formula	symmetry	system	method	remark	result
polar orthorhombic (Pca21) HfO2 with Si on 9.38% of the cation sites	-	stress-free, one quasi-random Hf29Si3O64 cell	GGA-PBEsol	not checked against measurements; the cell is held, and may deform if free	mean optical permittivity 4.99
substitutional Ga at a top-layer Si site of the Si-terminated TaSi2(10-12) surface	-	-	RPBE on rescaled rev-vdW-DF2 geometries	the same calculation in rev-vdW-DF2 missed its lab check on pure metals	substitution energy (Ga taken from gaseous GaH3 minus 3/2 H2, Si returned to solid Si) -0.87 eV; segregation energy (from the like site 4.2 Å deep, negative if this site is favored) -0.28 eV
amorphous Al2O3 on an amorphous InGaZn4O7 substrate	-	Zn atom (bonded to 1 H at 1.70 Å and 3 O at 1.94 to 2.12 Å; bonded to the added H; 0.4 Å into the amorphous InGaZn4O7 from the interface) at an O vacancy with added 2 H (charge +2; 1.2 Å into the amorphous Al2O3 from the interface) in a stack	HSE06 ΔSCF	atoms' shifts narrowly missed their lab check; one small model of the interface; includes a wider rearrangement of the stack	core-level Zn 2p binding-energy shift (relative to the same atom without the defect) 0.91 eV
vacuum-separated HfO2 (111) slab containing 5 cation planes and constructed from the cubic structure (space group Fm-3m)	-	in-plane lattice relaxed, with areas as cut, bare, held to its symmetry	r²SCAN on r²SCAN+rVV10 geometries	not checked against measurements	energy of the crystal that it was cut from relative to the bulk monoclinic (P21/c) phase 233.2 meV per cation
Y in place of Hf paired with a vacancy of O at the 180° domain wall on (010) in polar orthorhombic (Pca21) HfO2	-	with the tetragonal pattern reversed and the polar layers in register, which is locally Pbca, charge +1, defect at (0, 0, 0) and (0.25, -0.25, -0.25) of the non-polar parent's cell, 3-fold O site, one defect per 53 Å² of wall	r²SCAN on r²SCAN+rVV10 geometries	not checked against measurements; the defect partly reverses its neighbours; the defect changes its form as the wall passes; uncorrected for its images' field, which can attract the wall	size of its energy difference between the two domains 0.082 eV
Pca2_1 ZrO2 (011) slab in vacuum (8 cation layers)	-	polar axis along c, 3 NH3 adsorbed on each surface per 38 Å² cell	r²SCAN+rVV10	not checked against measurements; it may have no barrier to the lower form; only metastable	mean bond length of NH2 bound to 2 cations (at the polarization's positive face) 2.32 Å; mean Bader charge of NH2 bound to 2 cations (at the polarization's positive face) -0.64 e; mean Bader charge of NH3 bound to no cations (at the polarization's positive face) 0.01 e; mean bond length of NH3 bound to 1 cation (at the polarization's positive face) 2.39 Å; mean Bader charge of NH3 bound to 1 cation (at the polarization's positive face) 0.05 e; mean bond length of O bound to 3 cations (at the polarization's positive face) 2.12 Å
Nb on Ti's site in free-standing monolayer TiS3	-	-	rev-vdW-DF2	a lower bound, as the guest's own compounds aren't counted; not checked against measurements	formation energy when neutral (Ti-rich, with Nb from bcc Nb) 0.65 eV; formation energy when neutral (S-rich, with Nb from bcc Nb) -3.51 eV
amorphous Si3N4 with 4.3 NH2 and 4.3 NH per nm²	-	trichloro(cyclopentadienyl)hafnium adsorbed on a full inhibitor layer of acetylacetone (enol) (bound by Hacac + NH2* → C5H7O2* + NH3; 3.4 per nm²), 1.16 nm² cell	rev-vdW-DF2//r²SCAN+rVV10	not checked against measurements; one patch of a glass that a learned potential made; the slab has a lower form	molecular adsorption energy (negative if bound) -1.00 eV
P substituting for Si at the Σ5 (210)[001] symmetric tilt grain boundary in fluorite NiSi2	-	substituting for Si 1.0 Å from the boundary plane, one solute atom per 1.30 nm²	r²SCAN	not checked against measurements	segregation energy from a substitutional site in bulk NiSi2 (negative if bound) -0.66 eV
gas-phase reaction W(CO)5(NH3) → W(CO)4(NH3) + CO	-	-	a collision-limit estimate on PBE0-D3(BJ)	not checked against measurements	log10 of an upper bound on the high-pressure rate constant in s⁻¹ (200 °C) -1.3; log10 of an upper bound on the high-pressure rate constant in s⁻¹ (300 °C) 2.3; log10 of an upper bound on the high-pressure rate constant in s⁻¹ (400 °C) 4.8
clean W(110)	-	reaction MoOF4 → MoF4* + O* at a full inhibitor layer of acetylacetone (enol) (bound by Hacac → C5H7O2* + ½ H2; 2.7 per nm²), less one molecule per cell,, 1.48 nm² surface unit cell, gas-phase pressure of 10 Pa	transition-state theory on optB88-vdW//r²SCAN+rVV10	not checked against measurements; its electronic state is in doubt; with estimated vibrations	log10 of the net rate per site in s⁻¹, ignoring competing reactions (250 °C) 4.2; log10 of the net rate per site in s⁻¹, ignoring competing reactions (400 °C) 4.0; log10 of the net rate per site in s⁻¹, ignoring competing reactions (550 °C) 3.6
mono-H-terminated Si(100)-(2×1) (one H bonded to each dimer atom)	-	etch step H2O2(g) → H2O (near the surface, with no covalent bond to it) + O (on its neighbour Si and a further Si), with the surface's Si-Si parted (the first reaction of H2O2 near the Si-Si back bond of (*Ge)(*Si)(*SiH)SiH; Ge in place of one of the site's Si neighbours), 1.18 nm² surface cell	transition-state theory on r²SCAN+rVV10	this method missed its lab check on barriers; another bond may react more easily	log10 of the rate of crossing the barrier in s⁻¹ (from the gas at 1 Torr, per free site, 25 °C) -5.7; log10 of the rate of crossing the barrier in s⁻¹ (from the gas at 1 Torr, per free site, 250 °C) -2.3; log10 of the rate of crossing the barrier in s⁻¹ (from the gas at 1 Torr, per free site, 600 °C) -0.2; log10 of the rate constant of crossing the barrier in s⁻¹ (from the adsorbed state, 25 °C) 0.1; log10 of the rate constant of crossing the barrier in s⁻¹ (from the adsorbed state, 250 °C) 5.1; log10 of the rate constant of crossing the barrier in s⁻¹ (from the adsorbed state, 600 °C) 7.8
Ge dangling bond back-bonded to three O atoms near the GeO2/Ge(001) interface	-	3.6 Å into the a-GeO2 from interface 2	TASK	one site in one model; not converged with the cell's size; the same calculation in HSE06 missed its lab check	effective correlation energy U (charge 0) 0.93 eV
methyl-functionalized amorphous SiO2 (model of SiOCH) with 2.8 Si-CH3/nm² and 1.4 OH/nm²	-	phenol adsorbed, 1.45 nm² supercell	ωB97M-V//r²SCAN+rVV10	not checked against measurements; one patch of a glass that a learned potential made; the slab may have a lower form	molecular adsorption energy (negative if bound) -0.89 eV
Si(GeH3)(SiH3)(OH)-H + HF (Si-H cleavage in water, SiGe cluster model)	-	explicit solvation by 3 further H2O, 1 mol dm⁻³ etchant, by an associative mechanism	r²SCAN-D4/SMD//B3LYP-D4	this method missed its lab check	Gibbs energy of the reactant complex relative to the separated reactants (25 °C) 18.6 kJ/mol; Gibbs energy of the first transition state relative to the separated reactants (Si-F forms and 2 H transfers, 25 °C) 53.1 kJ/mol; Gibbs energy of the intermediate relative to the separated reactants (adduct, 25 °C) 43.9 kJ/mol; Gibbs energy of the second transition state relative to the separated reactants (Si-H breaks and H transfer, 25 °C) 50.7 kJ/mol; Gibbs energy of the product complex relative to the separated reactants (25 °C) -70.8 kJ/mol
wurtzite ZnO	-	point defect P_{O}, defects of charge -1, no scattering by free electrons or holes, mean over crystal directions	PBEsol (partly with r²SCAN force constants) + T-matrix and Boltzmann transport	the same calculation in r2SCAN missed its lab check on dopants that give free carriers; the defect's scattering is probably a little low; the change in the bonds probably reaches beyond the atoms calculated	lattice thermal conductivity at 300 K (1e17 defects/cm³) 46.4 W/(m K); lattice thermal conductivity at 300 K (1e18 defects/cm³) 46.1 W/(m K); lattice thermal conductivity at 300 K (1e19 defects/cm³) 43.5 W/(m K); lattice thermal conductivity at 300 K (1e20 defects/cm³) 31.9 W/(m K); lattice thermal conductivity at 300 K (1e21 defects/cm³) 15.3 W/(m K)
CH3CH(CH2)OH/Ni(111)	-	-	rev-vdW-DF2	-	net Bader charge on the adsorbate -0.16 e; work function change on adsorption (one adsorbate per 0.85 nm²) -1.06 eV; highest harmonic wavenumber of the adsorbate 3579 cm-1
4H-SiC	P63mc	Cl on C's site, in its lowest form at each charge	HSE	the spin is unsure; not checked against measurements	change in formation energy at a hydrostatic volume change of -1.5% (charge +1, Fermi level at the valence band top) 257 meV; change in formation energy at a hydrostatic volume change of +1.5% (charge +1, Fermi level at the valence band top) -254 meV; change in formation energy at -2% biaxial strain in the (001) plane (charge +1, Fermi level at the valence band top) 726 meV; change in formation energy at +2% biaxial strain in the (001) plane (charge +1, Fermi level at the valence band top) -611 meV; change in formation energy at -1% strain under uniaxial stress along [100] in the most favourable orientation (charge +1, Fermi level at the valence band top) 169 meV; change in formation energy at +1% strain under uniaxial stress along [100] in the most favourable orientation (charge +1, Fermi level at the valence band top) -119 meV
loss of H⁺ from [Cr(HO2)2(H2O)4]⁺ to give [Cr(HO2)2(OH)(H2O)3] in water	-	ligand, in any protonation state: peroxide	PBE0-D3(BJ)/SMD//B3LYP-D4 with 12 explicit outer waters	the same calculation in ωB97M-V/SMD missed its lab check; the method's mean absolute error on like measurements is 2.2 log units	pKa at 25 °C 3.4
ZrN	Fm-3m	lithium diffusion by exchange with a vacancy, substitutional on the Zr site, paired with V_Zr	optB86b-vdW on r²SCAN geometries	not checked against measurements; activation energies built on it missed their lab check	migration barrier (in all three dimensions) 3.41 eV; top of the highest hop in which the guest moves (above the lowest guest-vacancy pair) 1.33 eV
amorphous mixed oxide of indium, gallium and zinc in the atomic proportions 10:1:1	-	O atom (bonded to 3 In; 3.84 Å from the defect) at interstitial H (charge -1; as a hydroxyl; nearest metals In at 2.5 Å, In at 2.6 Å, In at 2.8 Å, In at 2.8 Å and Zn at 3.4 Å)	r²SCAN	not checked against measurements; a learned potential made the glass; it may ionize in a larger cell; metals trap two of the electrons, and in HSE06 such forms are almost never as stable as charge +1; without the cell's charged background, about 0.2 eV higher per unit of positive charge; with the core hole its sign may differ	initial-state O 1s binding-energy shift (relative to its element's mean in the defect-free film) -0.43 eV; initial-state O 1s binding-energy shift (relative to the same atom without the defect) -0.09 eV
isolated neutral Li–Rh atom pair	-	pair energy minus the sum of the isolated-atom energies, lowest state found	scalar-relativistic LDA	not checked against measurements	interaction energy (1.4 Å apart) 0.855 eV; interaction energy (1.5 Å apart) -0.090 eV; interaction energy (1.6 Å apart) -0.798 eV; interaction energy (1.8 Å apart) -1.794 eV; interaction energy (2 Å apart) -2.317 eV
amorphous In-Zn oxide (In:Zn = 1:5)	-	O atom (neighbours Zn at 1.95 Å (which has 4 O), Zn at 1.98 Å (4 O), Zn at 2.02 Å (4 O), Zn at 2.03 Å (4 O); 2.31 Å from the defect) at interstitial H (charge 0; as H on metal; nearest metals Zn at 1.7 Å, Zn at 1.7 Å, Zn at 2.4 Å, Zn at 2.7 Å and Zn at 2.8 Å)	r²SCAN	a learned potential made the glass; this form is never the stable one in HSE06	net s spin on the atom (in its PAW sphere) 0.006 electrons; net p spin on the atom (in its PAW sphere) 0.142 electrons
one H2 molecule on free-standing monolayer h-BN with a single N vacancy	-	the relaxed defect's two sides differ, and one is called the upper, dissociated and chemisorbed	RPBE-D3(0) on r²SCAN+rVV10 geometries	one such state, which may not be the lowest	net spin moment 1 μB